First-principles data

Within harmonic transition-state theory on optB88-vdW//rev-vdW-DF2, the reaction CCHO* → CCO* + H* on Ir(211) (remark: the same calculation in rev-vdW-DF2 missed its lab check on barriers) is found to have a log10 of the forward rate constant in s⁻¹ at 200 °C of 7.2, a log10 of the forward rate constant in s⁻¹ at 300 °C of 8.4, a log10 of the forward rate constant in s⁻¹ at 400 °C of 9.3 and a 300 °C reverse rate constant per site at unit coverages, log10(k/s⁻¹) of 5.4. Within ωB97X-D3(BJ), gaseous Si(NEt2)⁻ (triplet, anion of: (diethylamido)silicon) (remark: a ground state's spin is unsure; more diffuse functions might bind the anion more) is found to have a Hirshfeld charge of the silicon atom of -0.58 e, a Hirshfeld partial charge on the diethylamino group of -0.42 e, a spin population (Hirshfeld) of the silicon atom of 1.66 and a Hirshfeld spin population on the NEt2 ligand of 0.34. Within r²SCAN+rVV10, the etch step (*N)Si(OH)3 + HCOOH(g) → *NH + Si(OCHO)(OH)3(g) (HCOOH breaking the last Si-N back bond; once the site has reacted with 2 H2O) on (0001) surface of β-Si$_{3}$N$_{4}$ with 6.0 NH$_{2}$ nm⁻² and 6.0 NH nm⁻² (1.50 nm² surface cell) is found to have a ZPE correction to E$_{a}$ (from the adsorbed state) of 0.03 eV, a ZPE(TS) − ZPE(separated reactants) of 0.08 eV, a zero-point vibrational energy correction to the adsorption energy before reaction of 0.05 eV and a zero-point contribution to the reaction energy with reactants and products both at infinite separation of -0.02 eV. Ta in an interstitial position in beta-gallium oxide (C2/m) (μ$_{i}$ = μ$_{i}$(pure element) for every species) was studied in hybrid DFT (HSE06) (remark: a lower state may be missing; an unsure finite-size correction; a hybrid suits this metal reservoir poorly; not checked against measurements), where its formation energy with the Fermi level at midgap equals -1.65 eV, its most stable charge state with the Fermi level at midgap equals 5 e and its formation energy at the VBM for charge state +5 equals -12.21 eV. A Ga vacancy in monoclinic IGZO (InGaZnO$_{4}$) (P2/m) (row-ordered Ga/Zn, charge state -2, S = 1/2, approximate Cs symmetry) was studied in DD-PBE0 on HSE06 geometries (remark: this charge is never the stable one; a lower, rearranged state exists; the state is in doubt), where its combined contribution of all gallium atoms to the net spin magnetisation equals -0.01 electrons, its combined contribution of all indium atoms to the net spin magnetisation equals 0.00 electrons, its combined contribution of all oxygen atoms to the net spin magnetisation equals 0.99 electrons and its combined contribution of all zinc atoms to the net spin magnetisation equals 0.01 electrons. Within LC-ωPBE-D3(BJ)/SMD//B3LYP-D4, Si nitride Si-N scission by HF (Si(NHSiH$_{3}$)$_{2}$(NH$_{2}$)-NH$_{2}$ cluster, aqueous phase) (3 extra explicit H2O, [etchant] = 1 M, associative alternative to the lowest pathway found) (remark: this method missed its lab check; ωB97M-V's Si-N barriers are far below those from measured etch rates) is found to have a free energy of activation ΔG$_{act}$ (25 °C, max. rise from reactants or any prior minimum) of 23.7 kJ mol⁻¹. Within r²SCAN+rVV10, the reaction Si-O + HF → Si-F + H-O of one molecule with one Si-O bond in vitreous MgSiO$_{3}$ (single site picked for low TS energy, d(Si–O) = 1.65 Å, attacked Si coordination 4 O, leaving O coordination 1 Si + 2 Mg, angles to the bond at that O = 93°, 113°) (remark: this method missed its lab check on reaction energies; a learned potential made the glass; other bonds change too; the search is unsure in glasses with a metal; the molecule splits at another bond first) is found to have a ΔG of reaction at 25 °C, 1 bar per gas of -0.31 eV, a ΔG of reaction at 400 °C, 1 bar per gas of 0.28 eV and a ΔG of reaction at 900 °C, 1 bar per gas of 1.03 eV. An In atom (bonded to 6 O at 2.06 to 2.57 Å) in amorphous oxide with a metal composition of In:Ga:Zn = 3:1:1 (melt-quench model no. 4, without defects) was studied in LAK on r²SCAN geometries (remark: such values missed their lab check, which had only other elements; a learned potential made the glass), where its ¹¹⁵In quadrupolar coupling constant C_Q equals 279 MHz. Within HSE06 ΔSCF on r²SCAN+rVV10 geometries, a surface O atom (bonded to 3 Al; accepting an H bond from O; 2.9 Å below the adsorbate-free surface's top heavy atom) beside intact adsorbed WF6 on amorphous Al2O3 with 7.2 OH per nm² (coverage 0.90 per nm²) (remark: its lab check passed, but had no case like this; one small patch, and a learned potential made the glass; the surface is metastable, as it has a lower form; a bond of the surface opens) is found to have a binding energy E$_{b}$ of the oxygen 1s level with respect to the vacuum level of the surface without adsorbates (calibrated to one measured line) of 535.96 eV and an O 1s CLS relative to the substrate component of -0.03 eV. gaseous WI2⁻ (sextet, anion of: tungsten diiodide) was studied in ωB97X-D3(BJ), where its Hirshfeld charge of the tungsten atom equals -0.13 e, its net charge on each I atom from Hirshfeld population analysis equals -0.44 e, its spin population (Hirshfeld) of the tungsten atom equals 4.59 and its Hirshfeld spin on each I equals 0.20. Within DFT (r2SCAN), O-deficient, Y-doped monoclinic ZrO$_{2}$ (P21/c), 12.5% of cation sites holding Y and 3.12% of O sites empty for charge neutrality (polar-phase (111) in-plane lattice, ε$_{∥}$ = +2%, this phase in its lowest-energy epitaxial orientation, single quasirandom Zr$_{28}$Y$_{4}$O$_{62}$ supercell) (remark: not checked against measurements) is found to have a short lattice constant of the pseudocubic cell of 5.054 Å, an intermediate edge length of the pseudocubic cell of 5.192 Å and a longest pseudocubic lattice constant of 5.366 Å. Within transition-state theory on r²SCAN+rVV10, (cyclopentadienyl)tris(dimethylamido)hafnium adsorbed on a full inhibitor layer of isopropanol (bound by iPrOH → C3H7O* + ½ H2; 3.8 per nm²) on Ru(0001) (clean surface) (1.57 nm² slab cell, gas phase at 10 Pa) (remark: not checked against measurements; with estimated vibrations) is found to have a log₁₀ of the equilibrium fractional surface coverage of the undissociated molecule at 250 °C, reactions excluded of -9.7. Within ωB97M(2)//PBE0-D3(BJ), the gas-phase reaction TaCl4(dmae) → TaCl4 + dmae (dmae: 2-dimethylaminoethoxo) (remark: not checked against measurements) is found to have a BDE_298 of 489.9 kJ mol⁻¹. H2O adsorbed on a full inhibitor layer of methanesulfonic acid (bound by MeSO3H + OH* → CH3SO3* + H2O; 4.2 per nm²) on amorphous HfO$_{2}$ with 6.7 OH/nm² (1.19 nm² supercell) was studied in r²SCAN+rVV10 (remark: this method missed its lab check on layers' densities and losses; one patch of a glass that a learned potential made), where its adsorption energy of the intact molecule, negative when bound equals -1.01 eV. the protonolysis reaction Ga(C$_{2}$H$_{5}$)$_{3}$(g) + HI(g) → Ga(C$_{2}$H$_{5}$)$_{2}$I(g) + C$_{2}$H$_{6}$(g) was studied in ωB97M-V//ωB97X-D3(BJ), where its enthalpy of reaction at 298 K equals -168.0 kJ mol⁻¹, its molar Gibbs energy change on reaction at 100 °C and a pressure of 1 bar equals -168.2 kJ mol⁻¹, its molar Gibbs energy change on reaction at 200 °C and a pressure of 1 bar equals -168.5 kJ mol⁻¹, its molar Gibbs energy change on reaction at 300 °C and a pressure of 1 bar equals -168.6 kJ mol⁻¹ and its molar Gibbs energy change on reaction at 400 °C and a pressure of 1 bar equals -168.6 kJ mol⁻¹. the gas-phase dissociative ionization e⁻ + GaH2(SiMe3) → GaH(SiMe3)⁺ + H + 2 e⁻ was studied in PBE0-D3(BJ)//ωB97X-D3(BJ) (remark: not checked against measurements), where its thermodynamic energy threshold E$_{thr}$ at 0 K equals 9.02 eV.